DFT results

According to LAK on r2SCAN geometries, an In atom (bonded to 6 O; 3.75 Å from the defect) at an O vacancy (charge 0; the missing O was bonded to 4 In; nearest metals In at 1.8 Å, In at 2.2 Å, In at 2.9 Å, In at 3.0 Å and In at 3.1 Å) in a-In₂O₃ (remark: such values missed their lab check, which had only other elements; a learned potential made the glass; it may ionize in a larger cell; includes a lasting rearrangement of the glass) has a quadrupole coupling C_Q of ¹¹⁵In of -158 MHz.

At the HSE06 on r2SCAN geometries level, an In atom (bonded to 5 O; 3.30 Å from the defect) at interstitial H (charge +1; as a hydroxyl; nearest metals Ga at 2.5 Å, In at 2.6 Å, In at 2.8 Å, Zn at 2.8 Å and Ga at 2.8 Å) in a-InGaZnO₄ (remark: such values missed their lab check, which had only other elements; a learned potential made the glass) shows a quadrupole coupling C_Q of ¹¹⁵In of 236 MHz.

At the HSE06 on r2SCAN geometries level, an In atom (bonded to 6 O; 3.68 Å from the defect) at an O vacancy holding one H (charge +1; as H on metal; the missing O was bonded to 1 Ga and 2 Zn; nearest metals Ga at 1.8 Å, Zn at 2.0 Å, Zn at 2.3 Å, Zn at 2.9 Å and Zn at 3.2 Å) in amorphous oxide with a metal composition of In:Ga:Zn = 5:1:3 (remark: such values missed their lab check, which had only other elements; a learned potential made the glass) shows a quadrupole coupling C_Q of ¹¹⁵In of 290 MHz.

At the LAK on r2SCAN geometries level, an In atom (bonded to 6 O at 2.10 to 2.37 Å) in amorphous oxide with a metal composition of In:Ga:Zn = 3:1:2 (melt-quench model no. 2, without defects) (remark: such values missed their lab check, which had only other elements; a learned potential made the glass) shows a quadrupole coupling C_Q of ¹¹⁵In of -251 MHz.

At the HSE06 on r2SCAN geometries level, an In atom (bonded to 4 O and 1 H; to 6 O without the defect; 2.14 Å from the defect) at an O vacancy holding two H (charge 0; as two H on metals; the missing O was bonded to 4 In; nearest metals In at 2.1 Å, In at 2.2 Å, In at 2.6 Å, In at 2.6 Å and In at 3.5 Å) in amorphous InGaO_x (In/Ga = 2/1) (remark: such values missed their lab check, which had only other elements; a learned potential made the glass) shows a quadrupole coupling C_Q of ¹¹⁵In of 218 MHz.

According to r2SCAN with semicore states, an In atom (bonded to 6 O at 2.10 to 2.21 Å) in amorphous oxide with a metal composition of In:Ga:Zn = 4:2:3 (melt-quench model no. 4, without defects) (remark: such values missed their lab check, which had only other elements; a learned potential made the glass) has a quadrupole coupling C_Q of ¹¹⁵In of 126 MHz.

At the LAK on r2SCAN geometries level, an In atom (bonded to 5 O; 3.90 Å from the defect) at interstitial H (charge -1; as H on metal; nearest metals Zn at 1.7 Å, Zn at 1.7 Å, Zn at 2.7 Å, In at 2.9 Å and Zn at 3.0 Å) in amorphous oxide with a metal composition of In:Ga:Zn = 1:1:2 (remark: such values missed their lab check, which had only other elements; a learned potential made the glass; usually not the lowest form at this charge) shows a quadrupole coupling C_Q of ¹¹⁵In of 219 MHz.

According to r2SCAN with semicore states, an In atom (bonded to 6 O at 2.10 to 2.47 Å) in amorphous In-Ga-Zn oxide (In:Ga:Zn = 2:1:1) (defect-free, quenched sample 7) (remark: such values missed their lab check, which had only other elements; a learned potential made the glass) has a quadrupole coupling C_Q of ¹¹⁵In of 286 MHz.